First-principles data

At the PBE+D3(BJ) level, the (11$\bar{2}$0) hexagonal cadmium telluride surface (7.0 Å slab) shows an electron affinity of 3.7 eV. As measured, CdTe (F-43m) has an electron affinity of 4.5 eV (300 K).